* Ca2ScSbO6 in P21/c: HSE06 hybrid DFT calculated band gap 5.79 eV
* K2LiAl3F12 in R-3m: r2SCAN meta-GGA total magnetic moment per atom 0.00 Bohr magnetons per atom
* ThFe2P2 in I4/mmm: r2SCAN+rVV10 V/N 15.1 A^3/atom
* RhAcN in P42/mmc: r2SCAN meta-GGA total magnetic moment per atom 0.00 Bohr magnetons per atom